Computed values

| formula | symmetry | case | method | remark | result |
|---|---|---|---|---|---|
| TaMoS2Te2 | P3m1 | Cl substitutional on S (site 2 of 4), 1 out of 12 | r²SCAN+rVV10 | - | average DOS within approximately ±0.4 eV of the Fermi level 0.464 states/eV per atom; near-EF spin polarization 2.72 %; total magnetization of the cell 0.279 μB; largest single-site spin moment (m_max) 0.339 μB |
| RuCu4Al10 | I4/mmm | - | HSE06 hybrid DFT | - | average DOS within approximately ±0.4 eV of the Fermi level 0.303 states/eV per atom |
| Y6SbP2S3 | P-1 | Se substitutional on S (site 2 of 2), 1 out of 9 | DFT (PBEsol) | - | average DOS within approximately ±0.4 eV of the Fermi level 0.314 states/eV per atom |
| ordered Sn0.25Si0.75 | P3m1 | neutral Sn vacancy (site 2 of 2), cell size N_atoms = 32 | SG4 | doubtful: a label or description may not fit the structure that was computed | average DOS within approximately ±0.4 eV of the Fermi level 0.154 states/eV per atom |
| BaGa3Al4 | P4/mmm | La substitutional on Ba, 1 out of 4 | HSE12 | - | average DOS within approximately ±0.4 eV of the Fermi level 0.219 states/eV per atom |
| TiCoSi | P31m | W substituting for Si (next to 6 Co and 3 Ti), 1 in 9 | DFT (PBEsol) | - | average DOS within approximately ±0.4 eV of the Fermi level 0.815 states/eV per atom |
| SrRuP | P4/nmm | - | HSEsol | - | average DOS within approximately ±0.4 eV of the Fermi level 0.397 states/eV per atom |
| AgNiTe2 | R-3m | Co substituting for Ag, 1 in 7 | DFT-LDA | - | average DOS within approximately ±0.4 eV of the Fermi level 0.579 states/eV per atom |
| PuH3 | P-3m1 | Sc substitutional on Pu, 1 out of 12 | TM | doubtful | average DOS within approximately ±0.4 eV of the Fermi level 0.569 states/eV per atom; near-EF spin polarization 14.89 %; total magnetization of the cell 17 μB; largest single-site spin moment (m_max) 4.769 μB |
| HfTa3SiGe | C2 | - | DFT (PBEsol) | - | average DOS within approximately ±0.4 eV of the Fermi level 0.563 states/eV per atom; ΔE_mix vs. Fmm2 HfTa3Si2 and Fmm2 HfTa3Ge2 4.980 meV/atom |
| LaFeCoB2 | I-4m2 | - | r²SCAN+rVV10 | doubtful: the average over energy may be far from the value at the Fermi level itself, and can even change the other way | average DOS within approximately ±0.4 eV of the Fermi level 0.548 states/eV per atom |
| In6P2As3Sb | P3m1 | neutral In vacancy (site 2 of 6), cell size N_atoms = 36 | HSE06 hybrid DFT | - | average DOS within approximately ±0.4 eV of the Fermi level 0.444 states/eV per atom |
| PtPd3Ga4 | R3 | Co substitutional on Pd, 1 out of 12 | r2SCAN meta-GGA | - | average DOS within approximately ±0.4 eV of the Fermi level 0.330 states/eV per atom |
| HfRhPtAl | I-4m2 | - | r2SCAN meta-GGA | - | average DOS within approximately ±0.4 eV of the Fermi level 0.286 states/eV per atom |
| CaF2-type NiSi2 | - | vanadium substitutional on Si, dopant: V, 6.25% | DFT-LDA | - | average DOS within approximately ±0.4 eV of the Fermi level 0.399 states/eV per atom |
| Ni5AuCo2 | I4/mmm | - | BEEF-vdW | - | average DOS within approximately ±0.4 eV of the Fermi level 1.399 states/eV per atom; near-EF spin polarization -76.82 %; largest single-site spin moment (m_max) 1.720 μB |
| Cu3Al | I4/mmm | Pd substituting for Cu (site 2 of 2), 16.7% Pd | rev-vdW-DF2 | - | average DOS within approximately ±0.4 eV of the Fermi level 0.316 states/eV per atom |
| CrRu2Zn | P4/mmm | - | AM05 | - | average DOS within approximately ±0.4 eV of the Fermi level 0.899 states/eV per atom |
| TiMn2Al | Fm-3m | - | WC | - | average DOS within approximately ±0.4 eV of the Fermi level 0.723 states/eV per atom; near-EF spin polarization -74.64 %; largest single-site spin moment (m_max) 1.720 μB |
| Ba2Pt5Au5 | Pmmm | - | DFT (PBEsol) | - | average DOS within approximately ±0.4 eV of the Fermi level 0.473 states/eV per atom |
| Sr2Zn4AlSn3 | C222 | In substituting for Zn (site 2 of 3), 1 in 12 | r²SCAN+rVV10 | - | average DOS within approximately ±0.4 eV of the Fermi level 0.217 states/eV per atom |
| CoNi7 | Fm-3m | Cu substituting for Ni (next to 12 Ni), 1 in 28 | r²SCAN+rVV10 | - | average DOS within approximately ±0.4 eV of the Fermi level 1.038 states/eV per atom; near-EF spin polarization -73.68 %; total magnetization of the cell 27.39 μB; largest single-site spin moment (m_max) 1.965 μB |
| Zr4VIrGa2 | I4/mmm | - | HSEsol | - | average DOS within approximately ±0.4 eV of the Fermi level 0.474 states/eV per atom |
| WZnAl2 | I-4m2 | Ta substitutional on W, 1 out of 9 | DFT (PBEsol) | - | average DOS within approximately ±0.4 eV of the Fermi level 0.226 states/eV per atom |